First-principles data

According to DFT (PBEsol), Cu2NiCoMoNb3 in #25 has a volume of 14.1 Å³ per atom.

According to DFT (PBEsol), ordered Cu2Cd0.5Hg0.5SnTe4 in #38 has a volume of 29.4 Å³ per atom.